First-principles data

r2SCAN+rVV10 gives a surface Al atom (bonded to 3 O and F, and to F of the adsorbate; 3.0 Å below the adsorbate-free surface's top heavy atom) beside reacted HF (split into F (on Al) and H (on O)) on amorphous Al2O3 with 7.2 F per nm² (coverage 0.90 per nm²) (remark: one small patch, and a learned potential made the glass; the surface is metastable, as it has a lower form; other products may be lower) a shortest bond length Al-O of 1.77 Å, a longest bond length Al-O of 1.84 Å, a bond length Al-F of 1.82 Å and a bond length Al-F (to the adsorbate) of 1.85 Å.